Calculated properties

bixbyite In2O3 [Ia-3], Ga–N complex (Ga_In–N_O), -1 charge state, on the 6-fold coordinated In site (In–O = 2.18 Å)
functional: r2SCAN meta-GGA
remark: such values missed their lab check
initial-state chemical shift of the oxygen 1s binding energy for one atom 2.2 Å from the centre of the defect, referenced to the perfect lattice: -0.62 eV
initial-state chemical shift of the oxygen 1s binding energy for one atom 2.3 Å from the centre of the defect, referenced to the perfect lattice: -0.63 eV
initial-state O 1s core-level shift (CLS) in binding energy vs. pristine bulk, mean over 2 atoms 2.5 Å from the defect centre: -0.44 eV
initial-state chemical shift of the oxygen 1s binding energy for one atom 3.1 Å from the centre of the defect, referenced to the perfect lattice: -0.40 eV
O 1s binding energy shift from the defect-free crystal in the initial-state approximation, for one atom 3.4 Å from the defect centre (lower value of 2 site types at this distance): -0.56 eV
initial-state O 1s core-level binding energy shift relative to the pristine crystal for an atom 3.4 Å from the defect center (higher value of 2 inequivalent site types at that distance): -0.43 eV

α-quartz SiO2 [P3221], Sn on Si's site next to interstitial Cu, charge +1
functional: r2SCAN meta-GGA
remark: such values missed their lab check
initial-state chemical shift of the oxygen 1s binding energy for one atom 1.2 Å from the centre of the defect, referenced to the perfect lattice: 1.89 eV
initial-state chemical shift of the oxygen 1s binding energy for one atom 1.7 Å from the centre of the defect, referenced to the perfect lattice: 1.14 eV
initial-state chemical shift of the silicon 2p binding energy for one atom 2.8 Å from the centre of the defect, referenced to the perfect lattice: 0.95 eV
initial-state chemical shift of the oxygen 1s binding energy for one atom 2.8 Å from the centre of the defect, referenced to the perfect lattice: 1.01 eV
initial-state chemical shift of the silicon 2p binding energy for one atom 3.0 Å from the centre of the defect, referenced to the perfect lattice: 0.69 eV
initial-state chemical shift of the oxygen 1s binding energy for one atom 3.1 Å from the centre of the defect, referenced to the perfect lattice: 1.03 eV

InGaZnO4 [P2/m], vacancy of In, Ga and Zn ordered in rows, charge -3, on the In site with 6 O at 2.15 to 2.21 Å
functional: r2SCAN meta-GGA
remark: such values missed their lab check
initial-state O 1s core-level shift (CLS) in binding energy vs. pristine bulk, mean over 2 atoms 2.4 Å from the defect centre: -1.94 eV
initial-state O 1s core-level shift (CLS) in binding energy vs. pristine bulk, mean over 4 atoms 2.5 Å from the defect centre: -1.71 eV
initial-state O 1s core-level shift (CLS) in binding energy vs. pristine bulk, mean over 2 atoms 3.3 Å from the defect centre: -0.78 eV

anatase TiO2, Sn at the Ti position (Sn_Ti), in the q = 0 charge state
functional: r2SCAN meta-GGA
remark: such values missed their lab check
initial-state O 1s core-level shift (CLS) in binding energy vs. pristine bulk, mean over 4 atoms 2.0 Å from the defect centre: -0.04 eV
initial-state O 1s core-level shift (CLS) in binding energy vs. pristine bulk, mean over 2 atoms 2.1 Å from the defect centre: -0.14 eV
initial-state chemical shift of the oxygen 1s binding energy for one atom 3.9 Å from the centre of the defect, referenced to the perfect lattice: 0.00 eV

alpha-Al2O3 [R-3c], F at the O position (F_O), in the q = -1 charge state
functional: r2SCAN meta-GGA
remark: such values missed their lab check
initial-state chemical shift of the oxygen 1s binding energy for one atom 2.5 Å from the centre of the defect, referenced to the perfect lattice: -0.52 eV
O 1s E_B(defective) − E_B(pristine), initial state only, single atom, 3rd highest value of 3 kinds of site at 2.6 Å from the defect centre: -1.24 eV
oxygen 1s initial-state chemical shift in binding energy, referenced to the perfect lattice, for the atom with the 2nd highest value among 3 distinct kinds lying 2.6 Å from the centre of the defect: -0.75 eV
initial-state O 1s BE shift vs. pristine bulk (one atom at 2.6 Å from the defect center, highest-valued of 3 distinct environments there): -0.41 eV
O 1s binding energy shift from the defect-free crystal in the initial-state approximation, for one atom 2.7 Å from the defect centre (lower value of 2 site types at this distance): -0.29 eV
initial-state O 1s core-level binding energy shift relative to the pristine crystal, averaged over 2 atoms at 2.7 Å from the defect center (higher value of 2 inequivalent site types at that distance): -0.22 eV

monoclinic HfO2 [P21/c], Al–Al complex (Al_Hf–Al_Hf), in the q = 0 charge state
functional: r2SCAN meta-GGA
remark: such values missed their lab check
initial-state O 1s core-level shift (CLS) in binding energy vs. pristine bulk, mean over 2 atoms 0.7 Å from the defect centre: 1.80 eV
initial-state O 1s core-level shift (CLS) in binding energy vs. pristine bulk, mean over 2 atoms 2.7 Å from the defect centre: -0.13 eV
initial-state O 1s core-level shift (CLS) in binding energy vs. pristine bulk, mean over 2 atoms 2.8 Å from the defect centre: -0.21 eV
initial-state O 1s core-level shift (CLS) in binding energy vs. pristine bulk, mean over 2 atoms 3.0 Å from the defect centre: -0.22 eV
initial-state O 1s core-level shift (CLS) in binding energy vs. pristine bulk, mean over 2 atoms 3.3 Å from the defect centre: -0.29 eV
initial-state O 1s core-level shift (CLS) in binding energy vs. pristine bulk, mean over 2 atoms 4.0 Å from the defect centre: -0.15 eV

cubic Y2O3, native O interstitial (O_i), in the q = +2 charge state
functional: r2SCAN meta-GGA
remark: such values missed their lab check
initial-state chemical shift of the oxygen 1s binding energy for one atom 0.0 Å from the centre of the defect, referenced to the perfect lattice: 6.87 eV
O 1s binding energy shift from the defect-free crystal in the initial-state approximation, for one atom 1.5 Å from the defect centre (lower value of 2 site types at this distance): 4.26 eV
initial-state O 1s core-level binding energy shift relative to the pristine crystal for an atom 1.5 Å from the defect center (higher value of 2 inequivalent site types at that distance): 4.33 eV
initial-state chemical shift of the oxygen 1s binding energy for one atom 2.7 Å from the centre of the defect, referenced to the perfect lattice: 0.42 eV
initial-state chemical shift of the oxygen 1s binding energy for one atom 3.1 Å from the centre of the defect, referenced to the perfect lattice: 0.50 eV
initial-state chemical shift of the oxygen 1s binding energy for one atom 3.2 Å from the centre of the defect, referenced to the perfect lattice: 0.48 eV

rutile SnO2, N–H complex (N_O–H_i), in the q = 0 charge state
functional: r2SCAN meta-GGA
remark: such values missed their lab check
initial-state O 1s core-level shift (CLS) in binding energy vs. pristine bulk, mean over 2 atoms 2.5 Å from the defect centre: -0.07 eV
O 1s BE(defective) − BE(pristine), initial state only, 2-atom mean for the lower-valued of 2 kinds of site at 2.7 Å from the defect centre: -0.10 eV
initial-state O 1s core-level binding energy shift relative to the pristine crystal for an atom 2.7 Å from the defect center (higher value of 2 inequivalent site types at that distance): 0.12 eV
initial-state chemical shift of the oxygen 1s binding energy for one atom 2.8 Å from the centre of the defect, referenced to the perfect lattice: -0.13 eV
initial-state O 1s core-level shift (CLS) in binding energy vs. pristine bulk, mean over 2 atoms 3.3 Å from the defect centre: -0.01 eV
initial-state O 1s core-level shift (CLS) in binding energy vs. pristine bulk, mean over 2 atoms 3.5 Å from the defect centre: 0.00 eV

wurtzite ZnO [P63mc], Sb on Zn's site, charge +3
functional: r2SCAN meta-GGA
remark: such values missed their lab check
initial-state O 1s core-level shift (CLS) in binding energy vs. pristine bulk, mean over 3 atoms 1.9 Å from the defect centre: 2.41 eV
initial-state chemical shift of the oxygen 1s binding energy for one atom 2.0 Å from the centre of the defect, referenced to the perfect lattice: 2.30 eV
initial-state chemical shift of the oxygen 1s binding energy for one atom 2.1 Å from the centre of the defect, referenced to the perfect lattice: 2.11 eV

HfZrO4 [Pc], vacancy of O next to interstitial H, polar orthorhombic phase, Hf and Zr in alternate (001) planes, charge -1, on the O site with 2 Hf at 2.13 to 2.25 Å and 2 Zr at 2.13 to 2.26 Å
functional: r2SCAN meta-GGA
remark: such values missed their lab check
initial-state chemical shift of the oxygen 1s binding energy for one atom 3.0 Å from the centre of the defect, referenced to the perfect lattice: -0.05 eV
initial-state chemical shift of the oxygen 1s binding energy for one atom 3.1 Å from the centre of the defect, referenced to the perfect lattice: -0.32 eV
initial-state chemical shift of the oxygen 1s binding energy for one atom 3.2 Å from the centre of the defect, referenced to the perfect lattice: -0.18 eV
initial-state chemical shift of the oxygen 1s binding energy for one atom 3.5 Å from the centre of the defect, referenced to the perfect lattice: -0.28 eV
initial-state chemical shift of the oxygen 1s binding energy for one atom 3.6 Å from the centre of the defect, referenced to the perfect lattice: -0.02 eV
initial-state chemical shift of the oxygen 1s binding energy for one atom 3.7 Å from the centre of the defect, referenced to the perfect lattice: -0.25 eV

hexagonal La2O3 [P-3m1], F at the O position (F_O), +1 charge state, on the 6-fold coordinated O site (O–La = 2.73 Å)
functional: r2SCAN meta-GGA
remark: such values missed their lab check
initial-state O 1s core-level shift (CLS) in binding energy vs. pristine bulk, mean over 6 atoms 3.1 Å from the defect centre: 0.15 eV
initial-state O 1s core-level shift (CLS) in binding energy vs. pristine bulk, mean over 3 atoms 3.9 Å from the defect centre: 0.12 eV
initial-state O 1s core-level shift (CLS) in binding energy vs. pristine bulk, mean over 6 atoms 5.1 Å from the defect centre: 0.18 eV

beta-Ga2O3 [C2/m], O–O complex (O_i–O_i), O site (3 × Ga, 1.84–1.94 Å), q = +2
functional: r2SCAN meta-GGA
remark: such values missed their lab check
initial-state O 1s core-level shift (CLS) in binding energy vs. pristine bulk, mean over 2 atoms 2.9 Å from the defect centre: 0.83 eV
initial-state chemical shift of the oxygen 1s binding energy for one atom 3.3 Å from the centre of the defect, referenced to the perfect lattice: 0.69 eV
O 1s binding energy shift from the defect-free crystal in the initial-state approximation, for one atom 3.4 Å from the defect centre (lower value of 2 site types at this distance): 0.71 eV
initial-state O 1s core-level binding energy shift relative to the pristine crystal for an atom 3.4 Å from the defect center (higher value of 2 inequivalent site types at that distance): 1.05 eV

monoclinic ZrO2, O-site vacancy (V_O), O site (3 × Zr, 2.05–2.16 Å), q = +2
functional: r2SCAN meta-GGA
remark: such values missed their lab check
initial-state chemical shift of the oxygen 1s binding energy for one atom 2.2 Å from the centre of the defect, referenced to the perfect lattice: 0.82 eV
initial-state chemical shift of the oxygen 1s binding energy for one atom 2.4 Å from the centre of the defect, referenced to the perfect lattice: 0.63 eV
initial-state chemical shift of the oxygen 1s binding energy for one atom 2.5 Å from the centre of the defect, referenced to the perfect lattice: 0.55 eV
O 1s binding energy shift from the defect-free crystal in the initial-state approximation, for one atom 2.7 Å from the defect centre (lower value of 2 site types at this distance): 0.36 eV
initial-state O 1s core-level binding energy shift relative to the pristine crystal, averaged over 2 atoms at 2.7 Å from the defect center (higher value of 2 inequivalent site types at that distance): 0.46 eV
O 1s BE(defective) − BE(pristine), initial state only, 2-atom mean for the lower-valued of 2 kinds of site at 3.0 Å from the defect centre: 0.34 eV